{"compound": "YRh₃", "space_group": "P6₃/mmc, hexagonal", "method": "r²SCAN", "calculated band gap [eV]": 0.00, "experiment": "band gap 0 eV (CeNi3 type, a metal, no gap)"}
{"compound": "LiH₃F₄", "space_group": "Cmc2₁, orthorhombic", "method": "r²SCAN", "calculated band gap [eV]": 8.76}